First-principles data

Formula  Symmetry  System  Functional  Result
CS2  Cmce  -  HSE12s  calculated band gap 4.2 eV
tetragonal HfN2Pb  P4/nmm  -  MS2  mean electron mass 0.18 electron masses
monoclinic ordered In0.625Al0.125Ga0.25P0.125As0.875  Pm  (100) biaxial strain, ε∥ = -4.5%, ε⊥ = 0  PET-MAD-S 1.6 (machine-learned potential)  energy relative to the unstrained cell 51.59 meV/atom; mean in-plane stress, positive in tension -7.811 GPa
tetragonal Al2Ru  I4/mmm  +1% [001] uniaxial strain  GGA-PBEsol  energy relative to the unstrained cell 0.888 meV/atom; uniaxial stress, positive in tension 2.096 GPa